crystal; symmetry; case; method; remark; E_surf [J m⁻²]
cupric oxide(101) slab; P42/mmc, #131; slab thickness = 10.3 Å; PBE; -; 0.6
GaAlAs2(010) slab; Cm, #8; slab thickness = 6.0 Å; LDA; doubtful: it includes the strain energy of another functional's geometry; 0.8
layered LCO(11-20) slab; -; slab thickness = 4.2 Å; SevenNet-l3i5 (machine-learned potential); -; 1.2
IGZO(11-20) slab; R3m, #160; slab thickness = 4.9 Å; SevenNet-0 (machine-learned potential); -; 1.0
PtAl(110) slab; P4/mmm, #123; slab thickness = 6.8 Å; EAM (force field); -; 1.5
CoPt(001) slab; Pmma, #51; slab thickness = 9.1 Å; PBEsol; -; 2.1
HfSnS4(110) slab; Imma, #74; slab thickness = 10.3 Å; PBEsol; -; 0.4
InAl2N3; P3m1; (11-20) surface, 9.8 Å film; PET-OMat-S+D3(BJ) (machine-learned potential); -; 1.9
TiTaCN(11-20) slab; R3m, #160; slab thickness = 7.7 Å; r2SCAN; -; 3.2
Hf4CN2(100) slab; I-4m2, #119; slab thickness = 9.0 Å; PET-OMAD-S (machine-learned potential); -; 1.6
RuRhCoAl3(010) slab; Amm2, #38; slab thickness = 4.1 Å; MACE-MPA-0 (machine-learned potential); -; 2.2
In3Ga2AlP6(100) slab; C2, #5; slab thickness = 6.0 Å; SevenNet-l3i5 (machine-learned potential); -; 0.7